DFT results

With vdW-DF-cx, we obtain for TiInCu$_2$NaSe$_4$ (P$\bar{4}$2m, No. 111) (at the lattice parameters of Cu$_2$AgInTiSe$_4$) a calculated direct band gap of 1.320 eV.